Calculated properties

When Na$_2$InGaSe$_4$ (I$\bar{4}$, no. 82) is calculated with r2SCAN+D3(BJ)-ATM, the mean electron mass is 0.24 electron masses.